Within r2SCAN+rVV10, (001)-oriented polar orthorhombic Hf₀.₅Zr₀.₅O₂ (space group Pca2_1) between short-circuited titanium-terminated TiN(111) electrodes (8 cation planes thick, ordered alloy, rock-salt TiN strained to fit the film, abrupt single-domain model, polarization counted from cubic fluorite, with 1/6 O removed for each outermost cation at its top interface, polarized toward the top interface, at the interface that the polarization points toward) (remark: not checked against measurements; the film reconstructed here) is found to have a 2D density of O(film)···Ti(electrode) close contacts of 18.9 per nm², a minimum distance between O in the film and Ti in the electrode of 2.05 Å, an avg. contact length, film O to electrode Ti of 2.14 Å, a 2D density of Zr(film)···Ti(electrode) close contacts of 15.1 per nm², a minimum distance between Zr in the film and Ti in the electrode of 2.78 Å and an avg. contact length, film Zr to electrode Ti of 3.30 Å.